Calculations on the YbZn2(011) surface in Imma with r2SCAN (remark: on (011), C next to Yb, H to Yb and Zn) yield a barrier to splitting adsorbed CH4 in r2SCAN of 1.32 eV, a barrier to splitting gaseous CH4 in r2SCAN of 1.104 eV and a transition-state energy for splitting CH4 in r2SCAN of 1.10 eV.